First-principles data

Nb2CO (P-6m2) by SevenNet-0 (machine-learned potential) -> Hill-averaged shear modulus GH 72.62 GPa, E_VRH 198.1 GPa, stiffness matrix element C11 290.4 GPa, stiffness matrix element C12 154.4 GPa, stiffness matrix element C13 240.9 GPa, stiffness matrix element C33 537.0 GPa
4Hb-TaSe2 (P63/mmc), sheet, 2 layers by PBE+D3(BJ) -> energy of cleavage 0.6 J m⁻²
WMoSe4 (Pmmn), sheet, 1 layer by optB88-vdW -> IP 5.3 eV
CeMo₂CSi₂ (Cmmm, no. 65), substitutional lanthanum on the cerium site, +1% biaxial strain in the (110) plane (indexed on the ordered cell), 1 in 4 by PBEsol -> lattice constant a 5.893 Å, lattice constant b 5.974 Å, length of lattice vector c 5.351 Å, mean dopant-site bond length (CN = 2) 2.715 Å, ΔV_atom/V_atom 0.400 %
wurtzite GaN (P63mc), (10-10) surface, 11.2 Å film by HSE06@PBE -> IP 6.5 eV; vs measured: GaN (P63mc): ionisation energy 7.5 eV (p-type; sum of electron affinity and band gap)
Au₅Sb (R32, no. 155), substitutional silicon on the antimony site, sublattice concentration 1/4 by LDA (remark: doubtful) -> density of states within about 0.4 eV of the Fermi energy 0.280 states/eV per atom
3R-WS2 (R3m), sheet, 1 layer by r2SCAN+rVV10 -> EA 4.0 eV
BeGeAs2 (R3m), (11-20) surface, 5.7 Å film by SCAN -> work function φ 5.5 eV
tungsten diselenide (WSe₂), substitutional niobium on the tungsten site in a sheet, 14.3% Nb doping by HSE06 (remark: doubtful: the k-mesh, or the interpolation on it, may be too coarse) -> total spin magnetic moment of the cell 1 μB, largest single-site spin moment (m_max) 0.250 μB
ordered Sn₀.₅Ge₀.₂₅Si₀.₂₅ (R3m, no. 160), (112̄0) facet, 8.5-Å-thick slab passivated with hydrogen by PBEsol -> IP 4.5 eV
Hf4ZrN5 (I4/m), neutral N vacancy (next to 4 Hf and 2 Zr), 30-atom cell, from the pure elements by PBEsol -> formation energy 3.5 eV
ScTa₃Re₂ (Imm2, no. 44) by r2SCAN -> formation enthalpy -0.2 eV atom⁻¹
ordered Cd₀.₅Hg₀.₅Te (P4̄m2, no. 115) by PBEsol -> bulk modulus B 42 GPa
niobium iron antimonide half-Heusler by r2SCAN+rVV10 -> mean atomic volume 17 Å³/atom
ordered Si₀.₅Ge₀.₅C (P4/mmm, no. 123), (110) facet, d_slab = 8.5 Å by MACE-MPA-0 (machine-learned potential) -> surface energy 0.5 J m⁻²
VTi₃Si₄ (Pmmm, no. 47), neutral vanadium antisite on the silicon site (site 1 of 2), simulation box of 32 atoms by LDA -> density of states within about 0.4 eV of the Fermi energy 0.695 states/eV per atom